First-principles data

| compound | space group | system | method | remark | surface energy [J/m2] |
|---|---|---|---|---|---|
| TiZn$_2$Sn | No. 123 | (1 1 1) face | DFT-r2SCAN | - | 1.01 |
| zinc-blende MgSe | - | (2 1 1) face | DFT-r2SCAN | - | 0.71 |
| Mn$_6$Co$_5$Ga | No. 65 | (0 1 0) face | DFT-r2SCAN | - | 2.02 |
| Fe2Ge | P-3m1 | (01-12) surface | DFT-r2SCAN | - | 1.15 |
| NbMoO$_4$ | No. 65 | (0 1 0) face | DFT-r2SCAN | - | 0.91 |
| Ti$_2$CrRh | No. 225 | (2 2 1) face | DFT-r2SCAN | - | 2.16 |
| YPtCu | No. 62 | (0 0 1) face | DFT-r2SCAN | - | 1.48 |
| ordered Zr$_{0.25}$Ti$_{0.75}$ | No. 194 | (10$\bar{1}$0) face | DFT-r2SCAN | - | 1.98 |
| CaGeN | No. 12 | (1 1 0) face | DFT-r2SCAN | - | 0.53 |
| Cd$_2$Si$_2$Sb$_3$P | No. 5 | (0 1 0) face | DFT-r2SCAN | - | 0.60 |
| Ti$_4$MoCo | No. 38 | (1 0 3) face | DFT-r2SCAN | - | 2.24 |
| spinel MnRh$_2$O$_4$ | - | (3 1 1) face | r²SCAN+U | - | 1.73 |
| CsHS$_2$O$_7$ | No. 2 | (0 1 0) face | r²SCAN+rVV10 | - | 0.20 |
| Sn$_3$S$_4$ | No. 12 | (1 0 0) face | r²SCAN+rVV10 | perhaps lowered by a distortion | 0.26 |
| SrAuIn3 | I4mm | (213) surface | DFT-r2SCAN | - | 0.70 |
| Zn$_3$MnSe$_4$ | No. 215 | (3 3 1) face | DFT-r2SCAN | - | 0.58 |